PBEsol predicts that the Cl_N substitutional defect in the TiN(001)/m-ZrO2(010)/TiN(001) heterostructure with 5.5 O/nm² in excess (outermost electrode layer at interface 1, site coordinated by 5 Ti, 9.2×10¹³ cm⁻²) (remark: one site in one model; includes a wider rearrangement of the stack; another form of the defect shifts it differently; only its sign was checked against measurements) has a ΔSBH for electrons (positive = increase in effective work function) of -0.09 eV. PBEsol predicts that H substituting for O in a stack of amorphous HfO2 sandwiched between TaN(001) electrodes, with 4.8 nm⁻² of excess O (site coordinated to 2 Hf and 1 Ta, 1.9 Å from the electrode's surface plane at interface 1, 8.0×10¹³ cm⁻²) (remark: one site in one model; the defect moves or rebonds away from this site; only its sign was checked against measurements) has a ΔSBH for electrons (positive = increase in effective work function) of 0.07 eV. LAK gives C substituting for O in a stack of amorphous HfO2 sandwiched between TiN(001) electrodes, with 5.2 nm⁻² of excess O (outermost electrode layer at interface 1, site coordinated by 1 Hf + 1 Ti, 8.6×10¹³ cm⁻²) (remark: one site in one model; the defect moves or rebonds away from this site; includes a wider rearrangement of the stack; only its sign was checked against measurements) a ΔSBH for electrons (positive = increase in effective work function) of -0.14 eV. HSE06 gives a Ti vacancy in a stack of orthorhombic Hf0.5Zr0.5O2 between TiN(111) electrodes with 5.6 more O per nm² (electrode side of interface 1, 2.3 Å from the interface, 6 N neighbours, 6.3×10¹³ /cm²) (remark: one site in one model; run without spin; only its sign was checked against measurements) a ΔSBH for electrons (positive = increase in effective work function) of 0.03 eV.